Simulation summary

- BaSr4Ca8 [C2/m, No. 12]: r²SCAN mean density of states in a window of roughly ±0.4 eV centred on EF 1.169 states/eV per atom
- RhNi3Se8 [P-3m1, No. 164]: LDA (remark: doubtful: it includes the strain energy of another functional's geometry) formation energy -0.29 eV atom⁻¹
- CuHgSI [Pna21], (010) surface, 8.3 Å film: r²SCAN+SOC (remark: doubtful: it includes the strain energy of another functional's geometry) surface energy γ 0.26 J/m^2
- NaLi3Ti4Ir4Sn4 [P-43m, No. 215]: SCAN+rVV10 strong-absorption onset (α = 10 μm⁻¹) 1.711 eV, optical reflectivity at a wavelength of 589 nm 55.15 %, n at 589 nm 6.008, extinction coefficient κ (λ = 589 nm) 2.114, n at 193 nm 1.807, extinction coefficient κ (λ = 193 nm) 2.174
- Zr3Ru2Si4 [C2/m, No. 12], neutral silicon monovacancy (V_Si) (9-fold site), 27-site supercell, all Δμ = 0 relative to the elemental phases: r²SCAN+rVV10 E_form 3.43 eV
- MgCd2Hg2S5 [Imm2, No. 44], (100) facet, film thickness 4.1 Å: HSEsol CBM depth below vacuum 3.84 eV
- Ti3Nb3Ge2Si [P-62m, No. 189], (10-10) facet, film thickness 5.9 Å: r²SCAN mean density of states in a window of roughly ±0.2 eV centred on EF 1.082 states/eV per atom
- Mg2SeTe [R-3m, No. 166]: LDA Debye temperature ΘD from the average sound velocity 346.6 K
- NiSi2P3 [Imm2, No. 44], (100) facet, film thickness 5.2 Å: r²SCAN+rVV10 workfunction 5.22 eV
- MnFeGa12 [Amm2, No. 38]: OFR2 mean density of states in a window of roughly ±0.4 eV centred on EF 0.370 states/eV per atom
- Cd3Zn3S4Se2 [P-4m2, No. 115]: r²SCAN cell parameter a 4.021 angstrom, c 17.36 angstrom
- Ba2Rh3PdSb4 [P-4m2, No. 115]: HSE06 mean density of states in a window of roughly ±0.4 eV centred on EF 0.466 states/eV per atom
- Ca2Ni3ZnSi4 [P-4m2, No. 115], neutral silicon monovacancy (V_Si) (site 2 of 3), 30-site supercell, all Δμ = 0 relative to the elemental phases: SevenNet-0 (machine-learned potential) E_form 1.74 eV
- Cs2AgAs [Cmcm, No. 63], neutral cesium-on-silver antisite defect (Cs_Ag), 32 atoms/cell: HSE06 calculated max. energy gap near EF 1.287 eV, calculated gap between the highest occupied and lowest unoccupied levels 1.287 eV
- SrIrZnSn [R3m], (11-20) surface, 8.8 Å film: optB86b-vdW workfunction 3.88 eV
- Rb2TeBr4I2 [I4/m, No. 87]: HSE06 formation energy -1.08 eV atom⁻¹
- silicon dioxide (SiO2) [I-42d, No. 122], lithium atom occupying a silicon lattice site (Li_Si), dopant: Li, 12.5%: r²SCAN calculated max. energy gap near EF 4.831 eV, calculated gap between the highest occupied and lowest unoccupied levels 0.000 eV [expt.: undoped SiO2 (phase not stated): band gap 9.0 eV (300 K)]
- PtSeTe [P3m1, No. 156], neutral tellurium monovacancy (V_Te), 27-site supercell, all Δμ = 0 relative to the elemental phases: r²SCAN+rVV10 E_form 2.28 eV
- Zn2Ge3O8, (100) slab, ≈10-Å-thick layer with the outermost Zn substituted by Cd, indices in the ordered crystal's lattice basis: HSE06 calculated bandgap energy 3.40 eV
- Hf2Zn3Ga [Pmm2, No. 25]: PBEsol mean density of states in a window of roughly ±0.4 eV centred on EF 0.446 states/eV per atom
- L12 PdCu3: LDA mean density of states in a window of roughly ±0.4 eV centred on EF 0.370 states/eV per atom
- ScAu3 [Pmmn, No. 59]: TASK mean density of states in a window of roughly ±0.2 eV centred on EF 0.336 states/eV per atom
- GaAl6PAs6 [R3m, No. 160], neutral arsenic-on-aluminum antisite defect (As_Al) (site 3 of 6), 42-site supercell, all Δμ = 0 relative to the elemental phases: PET-MAD-S 1.6 (machine-learned potential) E_form 2.60 eV
- SrSc2In3 [P4/mmm, No. 123]: PBEsol mean density of states in a window of roughly ±0.4 eV centred on EF 0.718 states/eV per atom